Simulation summary

We ran GGA-PBEsol on wurtzite AlN with Ca on 8.33% of the cation sites and Zr on 8.33% of the cation sites ((0001) film at +2% biaxial strain, one quasi-random Al40Ca4Zr4N48 cell, uniform polarization reversal through the layered hexagonal structure) (remark: the same calculation in r2SCAN+rVV10 missed its lab check; real films switch at far lower fields) and found that its intrinsic coercive field from the path's steepest slope (forward) is 20.0 MV/cm and its intrinsic coercive field from the path's steepest slope (backward) is 19.2 MV/cm.